DFT results

- H₂ adsorbate on Al₃Ti(110), Al-terminated: rev-vdW-DF2 H–H bond length in the adsorbate 0.75 angstrom
- H₂ on EtCp-precovered Ir(111) (1.2 EtCp/nm²), 1.61 nm² cell: rev-vdW-DF2 H–H bond length in the adsorbate 0.76 angstrom
- H₂ adsorbed on Mo(321) with an O precoverage of 10.8 nm⁻², 1.11 nm² cell: rev-vdW-DF2 H–H bond length in the adsorbate 0.76 angstrom
- H₂ on C₂H₅/Ru(0001) at a precoverage of 5.9 C₂H₅/nm², 1.02 nm² cell: rev-vdW-DF2 (remark: a stray imaginary mode, so a lower structure may lie near; an adsorbed state may be short-lived) H–H bond length in the adsorbate 0.75 angstrom
- H2 adsorbed on Al-terminated θ-CuAl2(001) precovered with 2.7 (Cp) per nm², 1.83 nm² cell: rev-vdW-DF2 H–H bond length in the adsorbate 0.75 angstrom